When the band of the symmetric C-H stretch of CH3 bonded to C (3 modes per cell) at the reacting site after the step Si-H* + Hf(NEtMe)4 → Si-Hf(NEtMe)3* + HNEtMe on (2×1)-reconstructed Si(100) surface with each dimer atom capped by a single H (1.2 nm² surface cell) is calculated with DFT (PBEsol) (remark: the product may have lower forms), the harmonic vibrational frequency (intensity-weighted average) is 2948 cm⁻¹.